{"compound": "P63mc BeO(10-10) on Pnma YAlO3(110), fit 2", "method": "r2SCAN+rVV10", "work of separation [J m-2]": 1.78, "minimum atom–atom distance between film and substrate [Å]": 1.60, "interfacial dipole shift [eV]": 1.60}
{"compound": "LiI(100) on an AlSb(110) substrate", "method": "r2SCAN+rVV10", "work of separation [J m-2]": 0.321, "minimum atom–atom distance between film and substrate [Å]": 2.73, "interfacial dipole shift [eV]": -1.51}
{"compound": "P63mc GaN(0001)A on P-3m1 SrMg2N2(0001), fit 2", "method": "r2SCAN+rVV10 with HSE06 band edges", "barrier height for holes going from GaN to SrMg2N2 [eV]": -0.178, "barrier height for electrons going from SrMg2N2 to GaN [eV]": 0.0760}
{"compound": "ScRh3(100) on a tetragonal ZrO2(001) substrate", "method": "r2SCAN+rVV10", "remark": "this method failed a lab check: work of separation", "work of separation [J m-2]": 2.34}
{"compound": "InP/CdS interface (substrate: InP(110))", "experiment": "the interface of InP with CdS: valence band offset = 0.77 eV (InP's edge is the higher, (110) face, crystalline CdS on InP(110), photoemission)", "method": "HSE06 with spin–orbit coupling", "barrier height for holes going from InP to CdS [eV]": 0.909, "calculated E_g(InP) [eV]": 1.38, "calculated E_g(CdS) [eV]": 2.09}
{"compound": "β-Al0.5In0.25Ga1.25O3/β-Al1.5Ga0.5O3 interface (substrate: β-AlGaO3(010))", "method": "a dielectric-dependent hybrid with spin–orbit coupling", "barrier height for electrons going from β-Al0.5In0.25Ga1.25O3 to β-Al1.5Ga0.5O3 [eV]": 1.39, "calculated E_g(β-Al0.5In0.25Ga1.25O3) [eV]": 5.25, "calculated E_g(β-Al1.5Ga0.5O3) [eV]": 6.93}
{"compound": "Ta2Cr3Ge", "space_group": "Cmcm", "method": "r²SCAN", "cell volume per atom [Å^3/atom]": 14}
{"compound": "InAs0.3125P0.6875/In0.375Al0.625As0.8125P0.1875 on InP(001)", "method": "HSE06 with spin–orbit coupling", "barrier height for electrons going from InAs0.3125P0.6875 to In0.375Al0.625As0.8125P0.1875 [eV]": 0.614, "barrier height for holes going from InAs0.3125P0.6875 to In0.375Al0.625As0.8125P0.1875 [eV]": 0.0895, "calculated E_g(InAs0.3125P0.6875) [eV]": 1.02, "calculated E_g(In0.375Al0.625As0.8125P0.1875) [eV]": 1.72}
{"compound": "delta-tantalum(III) nitride", "space_group": "Fm-3m, no. 225", "experiment": "TaN (hexagonal): Young's modulus = 590 GPa", "method": "r²SCAN", "G [GPa]": 117, "E-modulus [GPa]": 316}
{"compound": "W(110)/Y2Si2O7(110) (thortveitite structure)", "method": "r2SCAN+rVV10", "remark": "this method failed a lab check: a work of adhesion's change between two substrates", "work of separation [J m-2]": 1.26, "min(W_sep, 2γ_metal) [J m-2]": 1.26, "equilibrium contact angle [deg]": 133}
{"compound": "K/BAs(001) interface", "method": "r2SCAN with HSE06 band edges", "remark": "this method failed a lab check: a barrier's change between two contacts on one III–V crystal; this method failed a lab check: a barrier's change between two nitrides or other such compounds on Si or Ge", "Φ_Bn [eV]": 1.70, "Φ_Bp [eV]": 0.0599}
{"compound": "NbAs2(20-1) on a MgO(100) substrate", "method": "r2SCAN+rVV10", "minimum atom–atom distance between film and substrate [Å]": 3.09, "interfacial dipole shift [eV]": 0.835}